Calculated properties

Crystal & Symmetry & System & experiment & Method & Result \\
\hline
hexagonal NiSe & P6$_3$/mmc & - & density 7.2 g/cm³ (hexagonal, 298 K) & DFT-r2SCAN & density 7.05 g/cc; decomposition energy (negative if stable) -30 meV/atom \\
Hg$_2$Ta$_2$O$_7$ & Fd$\bar{3}$m & - & band gap 1.8 eV & r²SCANh & computed band-gap energy 1.89 eV \\
Li$_2$In$_4$AlAs$_3$Se$_4$ & I$\bar{4}$m2 & - & - & r²SCAN+rVV10 & computed band-gap energy 0.87 eV \\
CdAu$_2$SnS$_4$ & Pmma & - & - & DFT-HSE06 & computed minimum direct band gap 0.92 eV \\
Mg$_2$Zn$_3$(Br$_3$)$_2$(OH)$_8$ & P$\bar{1}$ & - & - & r²SCAN+rVV10 & computed Kane energy at the minimum direct band gap 0.00 eV \\
PbLaSn$_2$SiP$_3$S$_{12}$ & P1 & - & - & DFT-r2SCAN & computed band-gap energy 2.28 eV \\
Co7ZnB4 & Cmmm & (101) surface & - & DFT-r2SCAN & E$_{surf}$ 2.56 J/m2 \\
V$_3$MoN$_4$ & Fmm2 & (100) slab & - & DFT-r2SCAN & E$_{surf}$ 3.24 J/m2 \\